First-principles data

Crystal & Case & Method & Shortest bond from adsorbate Zr to surface Ni [Å] \\
\hline
ZrCl4 on clean Ni(100) & intact molecule, surface coverage 1.04 nm^-2 & rev-vdW-DF2 & 2.28 \\